Computed values

We ran ωB97M-V/SMD//B3LYP-D4 on the intermediate in the aqueous oxidation of the In-P bond of In(OH)2(H2O)-PH2 (a cluster model of InP) by Cl2 (3 further explicit waters, etchant at 1 mol/L, multistep oxidation; at this point: with the bond whole and no new group other than water on the metal after the oxidant has split) and found that its Wiberg index of the scissile In–P bond to the leaving group is 0.39, its intrinsic atomic orbital partial charge on the central indium atom is 1.47 e and its leaving P atom charge (IAO) is 0.42 e.